DFT results

Compound	Space group	System	Functional	Calculated direct band gap [eV]
Na₂SrGeI₆	R3, No. 146	on the lattice of Na2SrSnI6	r²SCAN	3.336